DFT results

Within HSE06, an O vacancy near the interface of HfO2 on Si(001) (0.3 Å into the amorphous HfO2 from interface 1, the upper (001) face of Si against HfO2) (remark: one site in one model; one charge is only metastable; the defect moves or rebonds away from this site; a nearby site is lower; this method missed its lab check) is found to have an energy of the +1/0 charge transition level above the valence-band maximum of silicon of -0.54 eV.
Within harmonic transition-state theory on optB88-vdW//rev-vdW-DF2, the reaction Ir(MeCp)(chd)* → Ir(cyclo[CH2CHCHCHCHCH])(MeCp)* + H* on Ir(111) precovered with 7.4 O per nm² (1.61 nm² cell, chd: 1,3-cyclohexadiene) (remark: the same calculation in rev-vdW-DF2 missed its lab check on clean surfaces' barriers; an adsorbed state may be short-lived; may be too fast, as any rise to the separated fragments isn't counted) is found to have a log10 k_f(200 °C) in s⁻¹ of 10.6, a log10 k_f(300 °C) in s⁻¹ of 11.0 and a log10 k_f(400 °C) in s⁻¹ of 11.4.
Within LAK + Landauer transport, the Σ73 (981)[-111] symmetric tilt grain boundary in fcc Al (remark: the same calculation in r2SCAN missed its lab check; a lower structure may exist; may depend on the cell's size) is found to have a specific resistance of 0.231 fΩ m², an electron reflection coefficient R (mean) of 23.7 % and a specific Landauer conductance (per unit area) of 1.022 ×10¹⁵ S/m².
the reaction ZrF3(NH2)(g) + e⁻ → ZrF2(NH2)⁺(g) + F(g) + 2e⁻ was studied in r²SCAN-D4//ωB97X-D3(BJ) (remark: not checked against measurements), where its thermochemical threshold at 0 K equals 13.68 eV.
monoclinic P21/c ZrO2 with 12.5% cation-site Sm doping and 3.12% of O sites vacant for charge compensation (zero stress, one Zr28Sm4O62 special quasirandom structure (SQS)) was studied in HSE06 (remark: not checked against measurements; 4f levels left out), where its calculated energy band gap (counting any defect levels) equals 5.17 eV.
P replacing one Si atom in the outermost atomic layer of the Si-terminated (112) surface of tetragonal MoSi2 was studied in RPBE on rescaled rev-vdW-DF2 geometries (remark: the same calculation in rev-vdW-DF2 missed its lab check on pure metals), where its substitution energy of P for Si (P referenced to gas-phase PH3 minus 3/2 H2, Si to solid Si) equals -0.22 eV and its impurity segregation energy, E(this site) − E(same site type 4.4 Å deep) equals -0.44 eV.
Within HSE06 ΔSCF on r²SCAN+rVV10 geometries, a Cl atom (no bond to the surface; accepting 5 H bonds from N) of reacted HCl (split into Cl (with no bond to the surface) and H (on N)) on AlN(10-10) surface with every topmost Al capped by one NH2 and every topmost N by one H (θ = 1.08 nm⁻²) (remark: not checked against measurements; other products may be lower) is found to have a chemical shift ΔE_b of the chlorine 2p3/2 binding energy relative to chlorine bonded to hydrogen in HCl vapour of -6.15 eV.
HF adsorbed on bare Mo(110) (coverage 0.89 per nm², reacted: split into F (on Mo) and H (on Mo), 1 F-H bond opened) was studied in r²SCAN+rVV10 (remark: this method missed its lab check; other products may be lower), where its energy of reactive adsorption from the gas phase, negative for exothermic adsorption equals -2.27 eV.
Within transition-state theory on HSE06-D3(BJ)//r²SCAN+rVV10, the etch step (*O)2SiF(OH) + HCl(g) → (*O)2SiClF + H2O(g) (HCl replacing OH) on amorphous SiO2 with 4.1 OH per nm² (at a site where one Si atom starts bonded to F at 1.59, O at 1.59, O at 1.61, O at 1.63 Å, 1.45 nm² cell) (remark: r2SCAN+rVV10 missed its lab check on barriers; one patch of a glass that a learned potential made; one site of one small amorphous model; the reference surface relaxed to a lower form; the surface is metastable, as it has a lower form) is found to have a log10 of the reaction rate per free site (s⁻¹) from the gas at 1 Torr and 25 °C of -6.7, a log10 of the reaction rate per free site (s⁻¹) from the gas at 1 Torr and 250 °C of -3.0, a log10 of the reaction rate per free site (s⁻¹) from the gas at 1 Torr and 600 °C of -1.0, a log10(k/s⁻¹) from the adsorbed state at 25 °C of -2.4, a log10(k/s⁻¹) from the adsorbed state at 250 °C of 3.5 and a log10(k/s⁻¹) from the adsorbed state at 600 °C of 6.6.
EtNH2 adsorbed on Si0.5Ge0.5(100)-(2×1), with one H on each dimer atom (coverage 0.82 × 10¹⁴ cm⁻², molecular state) was studied in ωB97M-V//r²SCAN+rVV10 (remark: not checked against measurements; one random arrangement of the alloy), where its E_slab+ads − E_slab − E_ads,free equals -0.40 eV.
the reaction COH* → OH* + C* on Si-terminated NbSi2(10-12) was studied in RPBE//rev-vdW-DF2 (remark: not checked against measurements), where its reaction energy with each species adsorbed separately equals -1.10 eV.
CH3CC* → CH2CC* + H* on Ru/Si-terminated RuSi(110) with the CsCl structure was studied in harmonic transition-state theory on rev-vdW-DF2 (remark: this method missed its lab check on barriers), where its log10 k_f(200 °C) in s⁻¹ equals 0.4, its log10 k_f(300 °C) in s⁻¹ equals 2.5, its log10 k_f(400 °C) in s⁻¹ equals 3.9 and its log10 of the reverse rate constant in s⁻¹ at 300 °C, per site at unit coverages equals 5.8.
An O atom (bonded to 4 In; 2.92 Å from the defect) at interstitial H (charge +1; as a hydroxyl; nearest metals In at 2.7 Å, Ga at 2.7 Å, In at 2.7 Å, In at 2.8 Å and In at 2.9 Å) in amorphous indium gallium zinc oxide with an atomic ratio of In:Ga:Zn = 4:1:1 was studied in HSE06 on r²SCAN geometries (remark: such values missed their lab check; a learned potential made the glass), where its ¹⁷O quadrupole coupling constant (C_Q) equals 1.19 MHz.
A substitutional Sb impurity at the Hf site in ordered Hf0.5Zr0.5O2 (Pc, no. 7) (polar orthorhombic phase, Hf and Zr in alternate (001) planes, charge +1, atom: Hf with 7 O at 2.02 to 2.40 Å, 3.5 Å from the defect) was studied in PBEsol ΔSCF on r²SCAN geometries (remark: such values missed their lab check, which had only other elements; the frozen core may make Hf's shifts 10 to 20% too large), where its Hf 4f binding energy shift with respect to the pristine bulk equals 0.18 eV.
Sr-doped zinc-blende ZnO (8.33% of cations replaced) (zero stress, one Zn44Sr4O48 special quasirandom structure (SQS)) was studied in r2SCAN (remark: not checked against measurements), where its ΔE vs. wurtzite (B4) equals 21.4 meV per formula unit.
an adlayer of CN on Si-terminated NiSi2(111) (1.15 nm² cell) was studied in r²SCAN+rVV10//rev-vdW-DF2 (remark: not checked against measurements; the surface itself rearranges; at best metastable in rev-vdW-DF2; lies above a mixture of thinner and denser layers in rev-vdW-DF2), where its mean energy of formation per adspecies at a surface density of 9.5 nm⁻², relative to CH4(g), NH3(g) and H2(g) equals 3.25 eV.
Within RPBE//r²SCAN+rVV10, Ni(111) + 14.4 Cl/nm² (adsorbed on the bare surface) (surface area of 0.62 nm² per cell) (remark: a rebuilt layer, which a real surface needn't reach; its electronic state is in doubt; r2SCAN+rVV10 missed its lab check on level shifts) is found to have an electron work function of 5.94 eV and a work function change relative to the unmodified surface of 1.02 eV.
Within r²SCAN ΔSCF, an In atom (neighbours O at 2.03, 2.08, 2.11, 2.12 and 2.31 Å; nearest metal In at 3.19 Å; 2.42 Å from the defect) at an O vacancy (charge +2; the missing O was bonded to 4 In; nearest metals In at 2.4 Å, In at 2.5 Å, In at 2.6 Å, In at 3.1 Å and In at 3.2 Å) in amorphous In-Ga oxide (In:Ga = 3:1) (remark: not checked against measurements; a learned potential made the glass; includes a lasting rearrangement of the glass; without the cell's charged background, about 0.2 eV higher per unit of positive charge) is found to have an In 3d core-level binding energy shift relative to the In average in the defect-free film of -0.03 eV.
Within BEEF-vdW on rev-vdW-DF2 geometries, an ordered monolayer of the thiol C11H25NS (R-SH → RS* + H*, R = 11-aminoundecyl, H* on a surface anion) on bare monoclinic HfO2(-111) (2.29 molecules per nm², 1 per cell) (remark: this kind of calculation missed its lab check; such changes were mostly too negative) is found to have a work function shift ΔΦ on coating (vacuum-level step, excluding band bending) of -1.42 eV.
Within r²SCAN with spin–orbit coupling + Boltzmann transport, Mo3B2 (P4/mbm) (remark: the same calculation in r2SCAN missed its lab check) is found to have an electron-phonon resistivity at 673 K along [100] of 49.3 micro-ohm cm, an electron-phonon resistivity at 673 K along [001] of 73.1 micro-ohm cm and a directionally averaged electron-phonon resistivity at 673 K of 55.3 micro-ohm cm.
An interstitial Fe atom in 4H-carborundum (overall spin moment 2 μB when the defect charge is +2, 3 μB when it is +1, metastable arrangement when it is +2) was studied in HISS (remark: a lower electronic state was found), where its generalized coordinate change ΔQ, charge states +2/+1 equals 1.01 amu^½ Å and its ΔR_max between charge states +2 and +1 equals 0.09 Å.
Within r²SCAN+rVV10, H2O adsorbed on a full inhibitor layer of ethanethiol (bound by EtSH → C2H5S* + ½ H2; 6.3 per nm²) on bare Ru(0001) (1.57 nm² cell) is found to have a shift in the slab cell's dipole moment caused by adsorption (positive end towards vacuum counted as positive) of -0.04 e Å, a Δφ on adsorption of 0.04 eV, a shift in the adsorption energy due to zero-point vibrations of 0.08 eV and a ΔS_ads^harm at 250 °C, 1 bar of -139 J/(mol K).
A C atom (in C8H11O2Si; bonded to 3 H and O; one of 2 alike) of the adsorbed product of the step O-H* + SiPh(OMe)3 → O-SiPh(OMe)2* + MeOH on hydroxylated α-Al2O3(0001) termination with 15.3 μ-OH/nm² (θ = 0.73 nm⁻²) was studied in r²SCAN+rVV10 (remark: the product may have lower forms), where its carbon–hydrogen bond length equals 1.09 Å, its carbon–oxygen bond length equals 1.42 Å and its z coordinate relative to the highest non-hydrogen atom of the slab without adsorbate equals 2.8 Å.
Within r²SCAN-D4//ωB97X-D3(BJ), AsCl⁻ formation by electron attachment to gas-phase AsOCl with loss of a neutral oxygen atom (remark: not checked against measurements) is found to have a thermochemical threshold at 0 K of 3.98 eV.
Within PBE0-D3(BJ)/SMD//B3LYP-D4, the aqueous cleavage of the Si-O bond of SiF3-OAs(OH)2 (a cluster model of arsenic-doped oxide) by water (helped by H3PO4) (associative pathway, 3 additional explicit waters, etchant concentration 1 mol/L) (remark: this method missed its lab check) is found to have a relative free energy ΔG of the adduct INT3 at 25 °C with the separated reactants as reference of 22.5 kJ mol⁻¹ and a G(product complex) − G(separated reactants) at 25 °C of 27.9 kJ mol⁻¹.
Within r²SCAN+rVV10, the reaction MoOF4 → MoF4* + O* on bare TiN(100) (1.16 nm² cell) (remark: not checked against measurements) is found to have a reaction energy from the separated reactants to the adsorbed products of -4.52 eV.
Within PBEsol on HSE06 geometries, the Ga–vacancy pair in elemental silicon-I (charge -1, spin 1, about C3v symmetry, nucleus: Si with 4 Si at 2.36 to 2.37 Å, 3.97 Å from the atom with the most spin, mean of 6 alike) (remark: the isotropic part lacks core polarization) is found to have an isotropic hyperfine constant a(²⁹Si) of -9.48 MHz and an axial spin-dipolar term b of the ²⁹Si A-tensor (A∥ = a_iso + 2b) of -1.81 MHz.
The reaction MoCl5 → MoCl4* + Cl* at a full inhibitor layer of pentanenitrile (bound by BuCN → C5H8N* + ½ H2; 2.7 per nm²) on bare W(110) slab (A = 1.48 nm², P = 10 Pa) was studied in transition-state theory on rev-vdW-DF2//r²SCAN+rVV10 (remark: not checked against measurements; an unconfirmed saddle; the inhibitors move aside, over an unknown barrier; the product can fall back, so it assumes a further step that takes 1 s; with estimated vibrations), where its log10 of the net rate per site in s⁻¹ at 250 °C, for this reaction in the absence of competing ones equals 2.4, its log10 of the net rate per site in s⁻¹ at 400 °C, for this reaction in the absence of competing ones equals -1.1 and its log10 of the net rate per site in s⁻¹ at 550 °C, for this reaction in the absence of competing ones equals -3.4.
An O atom (bonded to 1 In and 2 Ga; 2.68 Å from the defect) at an O vacancy (charge 0; the missing O was bonded to 1 In, 2 Ga and 1 Zn; nearest metals Ga at 1.5 Å, Zn at 1.7 Å, Ga at 2.4 Å, In at 2.5 Å and In at 3.5 Å) in a-InGaZnO4 (cooling rate 270 K/ps) was studied in r2SCAN (remark: not checked against measurements; a learned potential made the glass; with the core hole its sign may differ), where its initial-state O 1s binding energy relative to the average for oxygen in the defect-free film equals 0.25 eV and its initial-state chemical shift of the O 1s XPS binding energy from the same atom's defect-free value equals 0.27 eV.
A substitutional Si impurity at the As site neighboring a substitutional Si impurity at the Ga site in zinc-blende gallium monoarsenide (charge 0, C3v symmetry, local vibrational mode: the 3rd highest of 4, 2-fold degenerate) was studied in r2SCAN, where its modal KE fraction on the other defect Si equals 0.69, its fraction of the mode's kinetic energy on one of the two Si atoms of the defect equals 0.10, its fraction of the mode's kinetic energy on an As atom 2.41 Å from the defect's Si (largest fraction among 3 such atoms) equals 0.06, its proportion of the vibrational mode's kinetic energy carried by an As neighbour 2.41 Å away from the Si of the defect (2nd greatest share of 3 such neighbours) equals 0.06 and its KE(As)/KE(mode) for As at 2.41 Å from defect Si (3rd highest ratio of 3 such atoms) equals 0.05.
A substitutional Zn impurity at the In site in bixbyite indium sesquioxide (Ia-3, no. 206) (net charge 0, electron spin 1/2, host In site with 6 bonds to O averaging 2.19 Å, symmetry close to C2) was studied in r²SCAN on HSE06 geometries (remark: a lower, rearranged state exists), where its total spin-up minus spin-down population of the In atoms equals -0.02 electrons, its total spin-up minus spin-down population of the O atoms equals 0.99 electrons and its total spin-up minus spin-down population of the Zn atoms equals 0.03 electrons.
Within LAK on r²SCAN geometries, an In atom (bonded to 5 O at 2.05 to 2.20 Å) in amorphous In-Ga-Zn oxide (In:Ga:Zn = 1:1:2) (defect-free, quenched sample 1) (remark: such values missed their lab check, which had only other elements; a learned potential made the glass) is found to have a nuclear quadrupole interaction constant C_Q(¹¹⁵In) of 100 MHz.